Calculated properties

| Crystal | Symmetry | Theory | Depth of the self-trapped hole's level [eV] | Hole self-trapping energy [eV] | Depth of the level of a hole self-trapped on O [eV] |
|---|---|---|---|---|---|
| triclinic W$_{2}$Ag$_{2}$O$_{7}$ | P$\bar{1}$ | r²SCAN+rVV10 | 0.47 | 0.18 | 0.00 |